Calculated properties

rev-vdW-DF2//r²SCAN+rVV10 predicts that the reaction Mo(cht)(CO)3 → Mo(cht)(CO)3* (between the inhibitors; Mo(cht)(CO)3 = tricarbonyl(cycloheptatriene)molybdenum) at a full inhibitor layer of ethanol (bound by EtOH → C2H5O* + ½ H2; 5.9 per nm²) on clean (110) surface of molybdenum (1.54 nm² periodic slab model) (remark: not checked against measurements; the inhibitors move aside, over an unknown barrier) has a reaction energy from the separated reactants to the adsorbed products of -2.15 eV.

r²SCAN+rVV10 predicts that the reaction TiCl4 → TiCl3* + Cl* at a full inhibitor layer of acetylacetone (enol) (bound by Hacac → C5H7O2* + ½ H2; 2.5 per nm²) on clean (0001) surface of ruthenium (1.57 nm² periodic slab model) (remark: not checked against measurements; other bonds change too; the inhibitors move aside, over an unknown barrier) has a reaction energy from the separated reactants to the adsorbed products of -1.27 eV.